| Crystal | Case | Theory | Distance between O and its nearest Ga neighbour [Å] | O–Ga stretching force constant for the nearest Ga atom [eV/Å²] | Oxygen–gallium separation for the 2nd to 3rd closest neighbouring gallium atoms [Å] | Bond-stretching force constant between oxygen and each of its 2nd to 3rd closest gallium atoms [eV/Å²] |
|---|---|---|---|---|---|---|
| β-Ga2O3 | three-coordinate oxygen site next to two octahedrally coordinated gallium atoms | r²SCAN | 1.84 | 13.4 | 1.95 | 6.1 |